First-principles data

DFT (r2SCAN) gives monoclinic CsK$_{2}$AlO$_{3}$ (No. 12) a ρ$_{calc}$ of 3.60 g/cm3, an energy above the convex hull of competing phases of 3 meV/atom and an E$_{coh}$ per atom of 4.21 eV/atom.